Calculated properties

When zinc titanium nitride in P3m1, no. 156 is calculated with DFT-r2SCAN, the energy of formation is -1.02 eV per atom.

We ran DFT-HSE06 on RaZnOSe in Cmcm, no. 63 and found that its energy of formation is -1.79 eV per atom.

We ran DFT-r2SCAN on Fe5GaAl2 in I4/mmm (no spin) and found that its energy of formation is 0.24 eV per atom.

When hexagonal perovskite Ba5Ta4O15 is calculated with r2SCAN+rVV10, the energy of formation is -3.38 eV per atom.

When BaSr3Zr4O12 (barium strontium zirconium oxide) in Pm, no. 6 is calculated with DFT-r2SCAN, the energy of formation is -3.58 eV per atom.

We ran DFT (LDA) on PdGeSe in P213, no. 198 and found that its energy of formation is -0.46 eV per atom.

We ran DFT-r2SCAN on gadolinium oxyorthosilicate in C2/c, no. 15 and found that its energy of formation is -3.57 eV per atom.

We ran DFT-r2SCAN on Hf3N2 (hafnium nitride) in P-3m1, no. 164 (NSP calculation) and found that its energy of formation is -1.54 eV per atom.

We ran DFT-HSE06 on La10MgTi7O30 (lanthanum magnesium titanium oxide) in P3, no. 143 and found that its energy of formation is -3.46 eV per atom.

When Pr2Zn7Al intermetallic in P-4m2, no. 115 is calculated with DFT-PBEsol, the energy of formation is -0.35 eV per atom.

We ran DFT-r2SCAN on sodium thiocyanate in Pnma, no. 62 and found that its energy of formation is -0.45 eV per atom. In experiments on it, the formation enthalpy is -170.5 kJ/mol (298 K).

We ran DFT-r2SCAN on GaTa3N4 (gallium tantalum nitride) in Pm-3m, no. 221 and found that its energy of formation is -0.63 eV per atom.

We ran DFT-r2SCAN on Ni4Au2Si7 in C2/m and found that its energy of formation is -0.33 eV per atom.

When CaCu3Fe2Sb2O12 in Pn-3, no. 201 is calculated with r2SCAN+U, the energy of formation is -1.64 eV per atom.

We ran DFT-r2SCAN on CaV2O5 (calcium vanadium oxide) in Pmmn, no. 59 and found that its energy of formation is -2.93 eV per atom.

When ScMnSi in P-62m is calculated with r2SCAN+rVV10, the energy of formation is -0.68 eV per atom.

When cadmium silicon phosphide in I-42d, no. 122 is calculated with r2SCAN+rVV10, the energy of formation is -0.28 eV per atom. In experiments on CdSiP2 (I-42d), the formation enthalpy is -108.8 kJ/mol.

When AgZn2F5 in Cmcm is calculated with DFT-r2SCAN, the energy of formation is -2.21 eV per atom.

We ran r2SCAN+rVV10 on NbSe2Br2 in P-1, no. 2 and found that its energy of formation is -0.90 eV per atom.

We ran DFT-HSE06 on TmSc(BO3)2 in R-3, no. 148 and found that its energy of formation is -3.22 eV per atom.

When TlY2CuS4 (thallium yttrium copper sulfide) in Cmcm, no. 63 is calculated with DFT-HSE06, the energy of formation is -1.64 eV per atom.

When K2Ga4O7 (potassium gallium oxide) in C2221, no. 20 is calculated with PBE0, the energy of formation is -1.90 eV per atom.

When RbNbS3 (rubidium niobium sulfide) in Cmc21, no. 36 is calculated with DFT-r2SCAN, the energy of formation is -1.29 eV per atom.

When G-phase Hf6Co16Si7 is calculated with DFT-r2SCAN, the energy of formation is -0.61 eV per atom.